Calculated properties

* triclinic Sr5Ti2N6 in P-1, no. 2: r2SCAN + SOC valence-band spin splitting 0.00 meV, valence-band spin-splitting constant 0.00 eV Å, spin splitting Δ_CB 0.00 meV, conduction band spin splitting parameter α_c 0.00 eV Å